Formula & Symmetry & System & Functional & Computed band gap [eV] & observed \\
\hline
InAl$_3$N$_2$As$_2$ & P3m1 & +3.6% shear strain between [1-100] and [11-20] & DFT-LDA & 0.00 & - \\
NaLaSe$_2$ & R-3m & - & DFT (PBEsol) & 2.07 & - \\
zinc-blende aluminum arsenide & - & - & DFT (PBEsol) & 1.33 & band gap 2.17 eV (298 K) \\
KBaBiI$_6$ & P312 & - & r²SCAN+SOC & 2.07 & - \\
Al3PAsSb & Cm & at 1 GPa & HSE06 hybrid DFT & 1.45 & - \\
TaRuAl & P-62m & - & HSE06 hybrid DFT & 0.00 & - \\
Al$_3$InP$_3$As & Pmm2 & - & optB88-vdW & 1.52 & - \\
Sr$_2$AgAl & Amm2 & - & HSE06 hybrid DFT & 0.00 & - \\
Pt4Ag6LiAu & I4/mmm & - & HSE12s & 0.00 & - \\
AgCuHgSiTe$_4$ & I-4 & - & HSEsol & 0.74 & - \\
FeCo4Ge3 & P4/mmm & - & PBEsol+SOC & 0.00 & - \\
Ni2Se & Cmcm & - & DFT-LDA & 0.00 & - \\